When the calcium yttrium silver selenide CaYAgSe3 [#11] is calculated with r2SCAN+rVV10, the Ag root mean square displacement (1D RMSD) at 0 K is 0.047 angstrom, the Ca root mean square displacement (1D RMSD) at 0 K is 0.058 angstrom, the Y root mean square displacement (1D RMSD) at 0 K is 0.040 angstrom and the Se root mean square displacement (1D RMSD) at 0 K is 0.043 angstrom. We ran r2SCAN + SOC on negative charge carriers (e⁻) in hafnium nickel gallium antimonide Hf2Ni2GaSb [#122] (remark: The undoped crystal's own electrons and holes change the coefficient by 10 μV/K or more up to 10¹⁸ per cm³ at 600 K and up to 10¹⁹ at 900 K, and the second set's often at heavier doping and lower temperature too. Those values hang on the gap, and on giving electrons and holes the same relaxation time. HSE06 gives these bands a gap of 0.50 eV) and found that its thermopower S with 1e+18 carriers/cm³ at 600 K is -371 μV K⁻¹, its thermopower S with 1e+19 carriers/cm³ at 600 K is -439 μV K⁻¹, its thermopower S with 1e+20 carriers/cm³ at 600 K is -254 μV K⁻¹ and its thermopower S with 1e+21 carriers/cm³ at 600 K is -92 μV K⁻¹. When the silver manganese tin sulfide Ag2MnSnS4 [#82] (temp. 300 K) is calculated with r²SCAN, the phonon frequency at which cumulative κ_lat reaches 50% of the total is 22 cm^-1 and the phonon frequency at which cumulative κ_lat reaches 90% of the total is 92 cm^-1. We ran r2SCAN+rVV10 on the manganese zirconium selenide MnZrSe4 [#12] and found that its Mn root mean square displacement (1D RMSD) at 298 K is 0.098 angstrom, its Zr root mean square displacement (1D RMSD) at 298 K is 0.119 angstrom and its Se root mean square displacement (1D RMSD) at 298 K is 0.103 angstrom.